[RPBE ΔSCF on r2SCAN+rVV10 geometries] pristine molybdenum (110) substrate, C atom (bonded to 2 H, N and C) of intact adsorbed (3-aminopropyl)triethoxysilane, adsorbed at a surface density of 0.65 × 10¹⁴ per cm² (remark: its lab check passed, but had no case like this): BE(C 1s) relative to the Fermi edge with single-line experimental calibration = 286.20 eV
[HSE06 ΔSCF on r2SCAN+rVV10 geometries] chlorinated monoclinic HfO₂(-111), with 2.3 terminal Cl and 6.9 bridging Cl per nm², C atom (bonded to 3 H and O) of intact adsorbed MeOH, adsorbed at a surface density of 0.76 × 10¹⁴ per cm² (remark: its lab check passed, but had no case like this): C 1s core-level binding energy (CLBE, from the surface's pre-adsorption vacuum level, aligned to one measured peak) = 292.37 eV
[PBEsol ΔSCF on r2SCAN+rVV10 geometries] α-cristobalite SiO₂(101) slab with single (Q3) silanols at a coverage of 4.9 nm⁻², C atom (in C8H17N2Ni; bonded to 3 H and C; 3.1 Å above the adsorbate-free surface's top heavy atom; one of 4 alike) of the adsorbed product of the step O-H* + Ni(iPr-amd)2 → O-Ni(iPr-amd)* + HiPr-amd (iPr-amd = N,N'-diisopropylacetamidinato), adsorbed at a surface density of 0.61 × 10¹⁴ per cm² (remark: its lab check passed, but had no case like this; the product may have lower forms): C 1s core-level binding energy (CLBE, from the surface's pre-adsorption vacuum level, aligned to one measured peak) = 290.71 eV
[HSE06 ΔSCF on r2SCAN+rVV10 geometries] hydroxylated monoclinic ZrO2(-111), with 4.5 bridging OH per nm², C atom (in C7H11NZr; bonded to H, 2 C and Zr; one of 5 alike) of the adsorbed product of the step O-H* + O-Zr(C5H5)(NMe2)2* → (O)2Zr(C5H5)(NMe2)* + HNMe2 (earlier: ZrCp(NMe2)3 binds at O-H and loses NMe2 as HNMe2), coverage 0.75 per nm² (remark: its lab check passed, but had no case like this; the product may have lower forms): C 1s core-level binding energy (CLBE, from the surface's pre-adsorption vacuum level, aligned to one measured peak) = 289.12 eV
[r2SCAN ΔSCF on r2SCAN+rVV10 geometries] hydroxylated α-Al2O3(0001), with 15.3 bridging OH per nm², C atom (in a molecule with no bond to the surface; bonded to N and 3 C; one of 2 alike) of intact adsorbed Mo(NtBu)2(NMe2)2, coverage 0.73 per nm² (remark: its lab check passed, but had no case like this): C 1s core-level binding energy (CLBE, from the surface's pre-adsorption vacuum level, aligned to one measured peak) = 290.37 eV
[PBEsol ΔSCF on r2SCAN+rVV10 geometries] pristine copper (111) substrate, C atom (bonded to 3 H and C; one of 2 alike) of intact adsorbed Et2S, adsorbed at a surface density of 1.14 × 10¹⁴ per cm² (remark: its lab check passed, but had no case like this; the hole is probably overscreened in this small cell): BE(C 1s) relative to the Fermi edge with single-line experimental calibration = 285.35 eV